Computed values

We ran r²SCAN+rVV10 on tricarbonyl(trimethylenemethane)ruthenium adsorbed on a full inhibitor layer of trimethoxy(phenyl)silane (bound by SiPh(OMe)3 → SiC8H11O2* + CH3O*; 1.1 per nm²) on clean TiN (100) facet (1.78 nm² cell) (remark: the adsorbed precursor has a lower state, perhaps behind a barrier) and found that its shortest O–Ti distance between the molecule and the surface (O in the molecule, Ti in the surface) is 2.34 Å, its vertical distance of the precursor's Ru above the undisturbed layer's highest heavy atom is 0.3 Å and its adsorbate net charge from Bader analysis is -0.35 e.
We ran transition-state theory on HSE06-D3(BJ)//r²SCAN+rVV10 on the reaction O-[C3H9Si]* + Ni(dmap)2 → O-Ni(dmap)* + [C3H9Si]dmap (Ni(dmap)2 = bis(1-dimethylamino-2-propoxo)nickel) at a full inhibitor layer of (dimethylamino)trimethylsilane (bound by SiMe3(NMe2) + H* → SiC3H9* + C2H7N; 2.8 per nm²) on amorphous SiO2 with 4.1 OH per 100 Å² of surface (1.45 nm² cell, gas at 10 Pa) (remark: not checked against measurements; a higher saddle may lie on the way; one patch of a glass that a learned potential made; the slab has a lower form; with estimated vibrations) and found that its log10 kr (reverse reaction, kr in s⁻¹) at 250 °C is 5.4 and its log10 γ (γ = reaction probability per collision) at 250 °C is -30.2.